Within r²SCAN, FeNi$_{4}$Zn$_{3}$ [P4/mmm, No. 123] is found to have a density of states within about 0.4 eV of the Fermi level of 0.473 states/eV per atom, a spin polarisation near the Fermi level of -31.70 % and a largest spin moment on one atom of 3.152 μB.
Within HSE06, Al substituting for In (site 3 of 5) in In5Ga3N8 [Pm] (1 in 10) is found to have a computed widest gap near the Fermi level of 1.505 eV and a computed gap between filled and empty levels of 1.505 eV.
Within vdW-DF-C09, Bi$_{2}$SeSCl$_{2}$ [Pmc2$_{1}$, No. 26] (remark: doubtful: it relaxed to a cell whose proportions differ from the given one's by over 8%) is found to have an electron effective mass of 0.36 m_e.
The neutral O interstitial ($\mathrm{O_{i}}$) in Mg$_{5}$AgZn$_{2}$ [Fmmm, No. 69] (periodic cell with 32 atoms) was studied in LDA, where its density of states within about 0.4 eV of the Fermi level equals 0.311 states/eV per atom.
Ag$_{2}$Ga$_{2}$GeO$_{6}$ [C2/m, No. 12] was studied in MACE-MPA-0 (machine-learned potential), where its shear modulus (Hill average) equals 39.44 GPa, its Young's modulus (Hill average) equals 105.4 GPa, its highest zone-centre vibration of the computed cell equals 613.6 cm⁻¹, its Poisson's ratio (Hill average) equals 0.336, its longitudinal speed of sound in a polycrystal equals 5.186 km/s and its transverse speed of sound in a polycrystal equals 2.579 km/s.
Within PBEsol, V$_{2}$Ru [P$\bar{3}$m1, No. 164] is found to have a volume of 13.0 Å³/atom.
Hf$_{4}$ZrC$_{2}$N$_{3}$(100) [C2/m, No. 12] (14.0 Å thick) was studied in HSE06, where its density of states within about 0.2 eV of the Fermi level equals 0.183 states/eV per atom.
Within HSEsol, SrPd$_{2}$Sb$_{2}$(100) [P4/nmm, No. 129] (11.6 Å thick) is found to have a density of states within about 0.2 eV of the Fermi level of 0.366 states/eV per atom.
YCoAl$_{2}$ [Cmcm, No. 63] was studied in r²SCAN, where its lattice constant a equals 4.006 Å, its lattice constant b equals 10.12 Å, its lattice constant c equals 6.963 Å, its density equals 4.748 g/cm³, its mean distance to the nearest neighbour equals 2.535 Å and its shortest distance between two atoms equals 2.455 Å.
Mg$_{2}$Cd$_{4}$S$_{4}$TeSe [Cm, No. 8] was studied in r²SCAN, where its mean distance from Te to its 4 nearest neighbours equals 2.770 Å and its mean distance from Se to its 4 nearest neighbours equals 2.620 Å.
Within MACE-MPA-0 (machine-learned potential), ZrPt4Hg2Au2 [Imm2] is found to have a bulk modulus of 166 GPa.
Within HISS, RhAg$_{2}$F$_{8}$ [C2/m, No. 12] is found to have a magnetic moment of 0.27 μB/atom.
Within HSE03+SOC, ReSeTe [F$\bar{4}$3m, No. 216] is found to have a computed smallest direct gap of 0.727 eV.
YbIn$_{3}$(111) [Pm$\bar{3}$m, No. 221] (13.2 Å thick) was studied in r2SCAN+SOC, where its density of states within about 0.2 eV of the Fermi level equals 2.179 states/eV per atom.
Within PBEsol, RbLi2AsCl6 [R-3] is found to have an electron effective mass of 1.04 m_e.
chalcopyrite BeGeN$_{2}$(110) (4.4 Å thick) was studied in LDA, where its electron affinity equals 4.80 eV.
spinel CuCr$_{2}$Se$_{4}$ was studied in LDA, where its density of states within about 0.4 eV of the Fermi level equals 0.400 states/eV per atom, its spin polarisation near the Fermi level equals 61.95 % and its largest spin moment on one atom equals 2.653 μB. Experimentally, it has an ordered moment of 2.8079 μB (spinel, for Cr, 4.2 K, B site).
InGa$_{4}$PAs$_{4}$(11$\bar{2}$0) [R3m, No. 160] (4.0 Å thick) was studied in r2SCAN+D3(BJ)-ATM (remark: doubtful: it includes the strain energy of another functional's geometry), where its surface energy equals 0.63 J/m2.
CsLuTe$_{2}$(11$\bar{2}$0) [R$\bar{3}$m, No. 166] (4.4 Å thick) was studied in r²SCAN, where its ionization potential equals 4.93 eV.
A Hg dopant on an In site ($\mathrm{Hg_{In}}$) (site 3 of 3) in Au$_{4}$In$_{5}$Sn$_{3}$ [I$\bar{4}$2m, No. 121] (Hg doping level: 20%) was studied in HSE06, where its density of states within about 0.4 eV of the Fermi level equals 0.285 states/eV per atom.
A neutral missing Cr atom ($\mathrm{v_{Cr}}$) (site 3 of 3) in Ti$_{3}$Cr$_{3}$CN$_{5}$ [P3m1, No. 156] (48-atom cell, chemical potentials of the pure elements) was studied in r²SCAN (remark: not the ground state), where its formation energy equals 2.59 eV.
CoPt$_{2}$(001) [I4$_{1}$/amd, No. 141] (5.7 Å thick) was studied in PBEsol+SOC, where its work function equals 5.30 eV.
Within r²SCAN, Ni$_{5}$Si [Pmmn, No. 59] is found to have a volume of 10.4 Å³/atom.
Within AM05, SrCaGe(10$\bar{1}$0) [P$\bar{6}$2m, No. 189] (6.9 Å thick) is found to have a work function of 1.20 eV.
K$_{2}$MgSnTe$_{4}$(100) [I$\bar{4}$2m, No. 121] (8.6 Å thick) was studied in SOGGA, where its ionization potential equals 5.47 eV.
A neutral missing Sn atom ($\mathrm{v_{Sn}}$) in Ti$_{2}$Ir$_{2}$Sn [P4/mbm, No. 127] (periodic cell with 30 atoms) was studied in r2SCAN+SOC, where its density of states within about 0.4 eV of the Fermi level equals 0.494 states/eV per atom.
MgAu$_{8}$Ga$_{2}$ [C2/m, No. 12] was studied in PBEsol, where its lattice constant a equals 14.99 Å, its lattice constant b equals 3.974 Å, its lattice constant c equals 6.568 Å, its density equals 15.64 g/cm³, its mean distance to the nearest neighbour equals 2.723 Å and its β of the conventional cell equals 109.3 °.
Within r2SCAN+D3(BJ)-ATM, P substituting for O (site 8 of 9) in Ba2Ru7O18 [P-1] (1 in 18) (remark: doubtful) is found to have a density of states within about 0.4 eV of the Fermi level of 0.360 states/eV per atom, a spin polarisation near the Fermi level of -10.09 %, a net spin moment of the cell of 1.092 μB and a largest spin moment on one atom of 1.224 μB.
Within WC, a neutral missing Sn atom ($\mathrm{v_{Sn}}$) in Sn$_{2}$Ge$_{3}$SiN$_{8}$ [Imm2, No. 44] (periodic cell with 28 atoms) is found to have a net spin moment of the cell of 4 μB and a largest spin moment on one atom of 0.663 μB.
A Cr dopant on a Ta site ($\mathrm{Cr_{Ta}}$) in TaAu$_{4}$ [C2/m, No. 12] (1 in every 6 substituted) was studied in HSE06, where its density of states within about 0.4 eV of the Fermi level equals 0.405 states/eV per atom, its spin polarisation near the Fermi level equals -5.39 %, its net spin moment of the cell equals 3.442 μB and its largest spin moment on one atom equals 4.161 μB.
Within r2SCAN+D3(BJ)+SOC, a neutral S vacancy (site 5 of 5) in Cd5ZnS5Te [Cm] (36-atom cell, from the pure elements) (remark: doubtful: it includes the strain energy of another functional's geometry) is found to have a formation energy of 3.27 eV.
Within MEAM (force field), MnFeNi$_{2}$(110) [Pmmm, No. 47] (8.1 Å thick) (remark: not the ground state) is found to have a surface energy of 1.74 J/m2.